Calculated properties

According to r²SCANh, triclinic Ba₅BiIr₄O₁₈ [P1] (remark: the magnetic order is undecided) has a net magnetic moment μ of 0.04 μB/atom.
At the r2SCAN level, the (112̄1) face of C40 niobium disilicide shows a r2SCAN E_ads(H₂O, molecular) of -1.02 eV.
At the r2SCAN level, orthorhombic Fe₄Tc [Fmmm] shows an elastic shear modulus of 75 GPa and an elastic modulus (E) of 199 GPa.
At the r²SCAN+rVV10 level, monoclinic Ca₂N₈Si₅ [Cc] shows a mean atomic volume of 11.9 Å³/atom.
According to r2SCAN, orthorhombic BeHg₂Te₃ [Cmc2₁] has a mass per unit volume of 7.22 g/cm3, an energy above the convex hull of competing phases of 18 meV per atom and a cohesive energy (E_coh) of 2.19 eV per atom.
According to r2SCAN, the (01-15) surface of TiNb2C2 [R-3m] has a surface energy of 2.25 J m-2.
At the r2SCAN level, Pᵢ in orthorhombic Zr₃N₄ (zirconium(IV) nitride) [Pnma] (remark: may include the filling of a band) shows a binding energy of a single interstitial P atom of -3.04 eV.
At the r²SCAN+U level, the (110) face of tetragonal CrAsO₄ (chromium arsenate) [I4₁md] shows a surface energy of 1.07 J m-2.
At the r2SCAN level, V_O× in monoclinic HgHo₂O₄ [C2/m] (remark: 4f moments left out) shows a net moment change per monovacancy (ΔM_vac) of 0.00 Bohr magnetons.
According to G0W0 from r²SCAN, SiF4 [I-43m] has a theoretical minimum direct band gap (G0W0+SOC) of 14.82 eV and a theoretical E_g,dir − E_g (G0W0+SOC) of 0.86 eV.
According to r2SCAN, orthorhombic Ga₂O₈V₃ [Cmce] has an elastic shear modulus of 72 GPa and an elastic modulus (E) of 191 GPa.
According to r²SCAN+rVV10, rhombohedral Dy₆O₁₂W [R3̄] (remark: 4f levels left out) has a theoretical band gap of 3.37 eV.
According to r2SCAN, the (001) surface of Li3YPt2 [C2/m] has a surface energy of 0.65 J m-2.
According to r2SCAN, the (114) face of tetragonal Bi₂CaF₄S₂ [I4/mmm] has a surface energy of 0.51 J m-2.
According to PET-MAD, on structures that it relaxed and DFT didn't, the (110) face of monoclinic Fe₃PdSb₈ [P2/m] (remark: on (110), next to Fe) has a dissociative adsorption barrier of gas-phase H₂O (MLIP, on MLIP-relaxed structures) of 0.72 eV, a dissociation barrier of adsorbed H₂O (MLIP, on MLIP-relaxed structures) of 1.20 eV and a MLIP transition-state energy for H₂O dissociation on MLIP-relaxed structures of 0.723 eV.
At the HSE06 level, tetragonal AlCuOTe [P4/nmm] shows a formation energy from the elements of -1.04 eV per atom.